Simulation summary

We ran PBE on Na5LiF6 (C2/m) (-1.5% uniaxial strain along [100], other dimensions held) and found that its mean distance to the nearest neighbour is 2.244 Å, its shortest distance from F to its first shell of neighbours is 2.164 Å and its longest distance from F to its first shell of neighbours is 2.371 Å.
When InSc2N3 (Cm) (on the lattice of InGa2N3) is calculated with PBE, the mean distance to the nearest neighbour is 2.024 Å and the mean distance from the Sc site to its 4 nearest neighbours is 2.020 Å.
We ran LDA on Ga4Al3As7 (Cm) (+2.4% biaxial strain in the (100) plane, other dimensions held) and found that its mean distance to the nearest neighbour is 2.462 Å, its shortest distance from As to its first shell of neighbours is 2.460 Å and its longest distance from As to its first shell of neighbours is 2.491 Å.
We ran PBEsol on CaTiFe4 (F-43m) (on the lattice of CaZrFe4) (remark: doubtful) and found that its mean distance to the nearest neighbour is 2.612 Å and its mean distance from the Ti site to its 16 nearest neighbours is 2.935 Å.
When 8H-ZnS (P63mc) (+1.5% uniaxial strain along [0001], other dimensions held) is calculated with PBE, the mean distance to the nearest neighbour is 2.365 Å, the shortest distance from S to its first shell of neighbours is 2.364 Å and the longest distance from S to its first shell of neighbours is 2.380 Å.
When Ge2BiSb3Te8 (Pm) (+6.75% shear strain between [100] and [010]) is calculated with r2SCAN, the mean distance to the nearest neighbour is 2.840 Å and the shortest distance from Te to its first shell of neighbours is 2.698 Å.
When ordered Cd0.5Hg0.5BeSe2 (P3m1) (on the lattice of CdHgBe2S4) is calculated with PBE, the mean distance to the nearest neighbour is 2.242 Å and the mean distance from the Se site to its first shell of neighbours is 2.272 Å.
We ran PBEsol on HfZr5N6 (Pmmm) (+3.6% shear strain between [010] and [100]) and found that its mean distance to the nearest neighbour is 2.262 Å, its shortest distance from Zr to its first shell of neighbours is 2.269 Å and its longest distance from Zr to its first shell of neighbours is 2.303 Å.
We ran PBE on ZrVW (Imma) (-1.5% biaxial strain in the (001) plane, other dimensions held) and found that its mean distance to the nearest neighbour is 2.767 Å, its shortest distance from V to its first shell of neighbours is 2.622 Å and its longest distance from V to its first shell of neighbours is 2.631 Å.
We ran r2SCAN on Ga6N3P2As (P3m1) (+2.4% biaxial strain in the (0001) plane, other dimensions held) and found that its mean distance to the nearest neighbour is 2.110 Å, its shortest distance from As to its first shell of neighbours is 2.359 Å and its longest distance from As to its first shell of neighbours is 2.485 Å.
When SrLaFe2O6 (P4/mmm) (+2% uniaxial strain along [001], other dimensions held) is calculated with PBEsol, the mean distance to the nearest neighbour is 2.067 Å, the shortest distance from La to its first shell of neighbours is 2.664 Å and the longest distance from La to its first shell of neighbours is 2.689 Å.
When Y3LuO6 (R3) (+3.6% biaxial strain in the (0001) plane, other dimensions held) is calculated with PBE, the mean distance to the nearest neighbour is 2.291 Å, the shortest distance from Y to its first shell of neighbours is 2.303 Å and the longest distance from Y to its first shell of neighbours is 2.410 Å.
When ordered Sn0.75Si0.25O2 (P2) (on the lattice of Sn3GeO8) is calculated with PBEsol, the mean distance to the nearest neighbour is 1.925 Å and the mean distance from the Si site to its 6 nearest neighbours is 1.853 Å.
We ran PBE on Pd3CoSe2Te2 (P3m1) (+2.4% biaxial strain in the (0001) plane, other dimensions held) and found that its mean distance to the nearest neighbour is 2.693 Å, its shortest distance from Se to its first shell of neighbours is 2.589 Å and its longest distance from Se to its first shell of neighbours is 2.856 Å.
We ran PBE on SrPbSn2O6 (Pmn2_1) (on the lattice of SrPbRu2O6) and found that its mean distance to the nearest neighbour is 2.108 Å and its mean distance from the Sn site to its 6 nearest neighbours is 2.030 Å.
When ScGa2AlO6 (R3) (+4.5% shear strain between [0001] and [11-20]) is calculated with PBE, the mean distance to the nearest neighbour is 1.937 Å, the shortest distance from Sc to its first shell of neighbours is 2.028 Å and the longest distance from Sc to its first shell of neighbours is 2.235 Å.
We ran PBEsol on alpha2-Ti3Al (-2.25% biaxial strain in the (0001) plane, other dimensions held) and found that its mean distance to the nearest neighbour is 2.738 Å, its shortest distance from Ti to its first shell of neighbours is 2.725 Å and its longest distance from Ti to its first shell of neighbours is 2.830 Å.
When gamma-GaSe (R3m) (+1.6% biaxial strain in the (0001) plane, other dimensions held) is calculated with PBE+D3(BJ), the mean distance to the nearest neighbour is 2.479 Å, the shortest distance from Se to its first shell of neighbours is 2.501 Å and the longest distance from Se to its first shell of neighbours is 2.501 Å.
We ran r2SCAN on Nb2CSb (P6_3/mmc) (on the lattice of Nb2CAs) and found that its mean distance to the nearest neighbour is 2.326 Å and its mean distance from the Sb site to its 6 nearest neighbours is 2.733 Å.
When Cu2CdSiO4 (P-3m1) (on the lattice of Cu2ZnSiO4) is calculated with PBEsol, the mean distance to the nearest neighbour is 1.830 Å and the mean distance from the Cd site to its 6 nearest neighbours is 2.164 Å.
When BiScO3 (R3c) is calculated with r2SCAN (remark: doubtful), the mean distance to the nearest neighbour is 2.106 Å.
We ran PBE+D3(BJ) on ordered WS0.25Se1.75 (Pm) (+3.6% shear strain between [010] and [001]) and found that its mean distance to the nearest neighbour is 2.501 Å, its shortest distance from Se to its first shell of neighbours is 2.529 Å and its longest distance from Se to its first shell of neighbours is 2.543 Å.
When a sheet of BiTeI (+1.5% biaxial strain in its plane) is calculated with PBE, the mean distance to the nearest neighbour is 3.156 Å, the height between the outermost atoms is 3.709 Å, the shortest distance from I to its first shell of neighbours is 3.296 Å and the longest distance from I to its first shell of neighbours is 3.296 Å.
We ran PBEsol on CoNi2Si6 (P-3m1) (+2.4% uniaxial strain along [0001], other dimensions held) and found that its mean distance to the nearest neighbour is 2.311 Å, its shortest distance from Co to its first shell of neighbours is 2.298 Å and its longest distance from Co to its first shell of neighbours is 2.311 Å.
We ran PBE+D3(BJ) on ordered HfS1.5Se0.5 (P3m1) (+3% biaxial strain in the (0001) plane, other dimensions held) and found that its mean distance to the nearest neighbour is 2.587 Å, its shortest distance from S to its first shell of neighbours is 2.557 Å and its longest distance from S to its first shell of neighbours is 2.572 Å.
We ran PBEsol on Rh4Ti3Al (Im-3m) (on the lattice of Ni4Ti3Al) and found that its mean distance to the nearest neighbour is 2.554 Å and its mean distance from the Rh site to its 8 nearest neighbours is 2.554 Å.
When rock-salt TiN (Fm-3m) (+1.5% uniaxial strain along [111], other dimensions held) is calculated with PBE, the mean distance to the nearest neighbour is 2.135 Å, the shortest distance from Ti to its first shell of neighbours is 2.135 Å and the longest distance from Ti to its first shell of neighbours is 2.135 Å.
When TiO2-II (-3% uniaxial strain along [010], other dimensions held) is calculated with PBE, the mean distance to the nearest neighbour is 1.873 Å, the shortest distance from Ti to its first shell of neighbours is 1.873 Å and the longest distance from Ti to its first shell of neighbours is 2.077 Å.
When W5Ge3 (P63/mcm) (+2.25% biaxial strain in the (0001) plane, other dimensions held) is calculated with PBEsol, the mean distance to the nearest neighbour is 2.585 Å, the shortest distance from W to its first shell of neighbours is 2.572 Å and the longest distance from W to its first shell of neighbours is 3.281 Å.
We ran rev-vdW-DF2 on ordered Sn0.5Si0.5C (P-6m2) (on the lattice of GeSiC2) and found that its mean distance to the nearest neighbour is 1.829 Å and its mean distance from the Sn site to its 3 nearest neighbours is 1.829 Å.
We ran PBEsol on an isolated sheet of NiO (-1.2% uniaxial strain in its plane, at right angles to a shortest lattice vector) and found that its mean distance to the nearest neighbour is 1.865 Å, its height between the outermost atoms is 0.065 Å, its shortest distance from O to its first shell of neighbours is 1.865 Å, its longest distance from O to its first shell of neighbours is 1.897 Å and its transverse strain in the plane is 0.555 %.
When AuGaAl (F-43m) (+4.5% biaxial strain in the (001) plane, other dimensions held) is calculated with PBEsol, the mean distance to the nearest neighbour is 2.686 Å, the shortest distance from Ga to its first shell of neighbours is 2.686 Å and the longest distance from Ga to its first shell of neighbours is 2.686 Å.